According to r²SCAN on r²SCAN+rVV10 geometries, a Ga atom (bonded to 2 C, and to 2 Ru and Al of the surface) of intact adsorbed GaEt3 on bare, unpassivated (110) RuAl (surface concentration Γ = 1.00 nm⁻²) (remark: partly dissociated, with a bond stretched by over 18%; at best metastable, as a reacted form is lower) has a Bader effective charge of gallium in the ground state of 0.81 e, a Bader charge on Ga in the core-hole state, including the charge of the hole of 0.83 e and a number of electrons gained by the adsorbate on core-hole formation from Bader analysis, which overestimates the charge transfer of 0.86.